DFT results

At the PET-OMat-S (machine-learned potential) level, the (010) face of orthorhombic FeCo (No. 65) (film 8.1 angstroms in thickness) shows a surface energy of 2.3 J/m². According to DFT-PBEsol, the (10-10) surface of AuCuSn2 (P-3m1) (3.7 Å film) has a surface energy of 0.7 J/m². According to DFT-PBEsol, the (110) face of sphalerite ZnSe (film 8.0 angstroms in thickness) has a surface energy of 0.4 J/m². Experiment gives it a surface energy of 0.6 J/m² ((110) face, fracture energy, fracture experiments). At the PET-MAD-S 1.6 (machine-learned potential) level, the (010) face of monoclinic Si2GeN4 (No. 11) (film 4.4 angstroms in thickness) shows a surface energy of 2.8 J/m². According to PET-OMat-S (machine-learned potential), the (11-20) face of rhombohedral TiVCN (No. 160) (film 7.3 angstroms in thickness) has a surface energy of 2.6 J/m². At the DFT-PBEsol level, the (10-10) face of hexagonal ScLaO3 (No. 194) (film 12.9 angstroms in thickness) shows a surface energy of 0.7 J/m². According to WC, the (11-20) face of rhombohedral ZnBe3S2Se2 (No. 160) (film 9.0 angstroms in thickness) (remark: doubtful: it includes the strain energy of another functional's geometry) has a surface energy of 0.5 J/m². At the DFT-PBEsol level, the (010) face of orthorhombic PtCoGeSi (No. 26) (film 18.1 angstroms in thickness) shows a surface energy of 2.0 J/m².